First-principles data

Calculations on monoclinic Al₆AsP₅ (Cm, no. 8) with DFT (LDA) yield a mixing energy relative to AlAs and AlP in the F4̄3m structure of 2.389 meV per atom and a harmonic average of the effective mass of holes over crystal directions of 0.324 m0.